Computed values

At the r2SCAN+U level, GaAl2CrO6 in R3 shows an E_f of -2.82 eV per atom.
At the r2SCAN level, As3CeLa2 in I4/mmm shows an E_f of -1.81 eV per atom.
At the PBE level, MgPd2In in Fm-3m shows an E_f of -0.66 eV per atom.
According to r2SCAN, CdEuHSb in P4/nmm has an E_f of -0.65 eV per atom.